formula; system; theory; remark; stable charge state for EF from EV to EC in In0.5Ga0.5As [e]
Ga dangling bond (backed by two As and one O) with added OH near the interface of Al2O3 on cation-terminated In0.5Ga0.5As(001); 0.4 Å deep in In0.5Ga0.5As, from interface 1 at its cation-terminated top (001) face bordering Al2O3; HSE06 hybrid DFT; "one site in one model; shallow levels aren't counted; a lower structure may be missing"; 0.00